r2SCAN + transition-state theory run on an O vacancy in amorphous InGaZnO4 (cooled at 270 K/ps), 168-atom sample no. 1 (remark: a learned potential made the glass; not checked against measurements; corrected for the glass's own relaxation) finished: diffusion activation energy of the defect (charge state +2, 100–400 °C) = 1.46 eV, log10 of the Arrhenius prefactor of the diffusivity in cm²/s for charge +2 between 100 and 400 °C = -1.0